Computed values

compound & case & theory & average Born effective charge of Zr [e] & average Born effective charge of O [e] \\
\hline
monoclinic ZrO₂ (P21/c) & coherent with the (001) plane of the polar phase at +3% biaxial strain, in its own most stable orientation & r2SCAN+rVV10 & 5.29 & -2.64 \\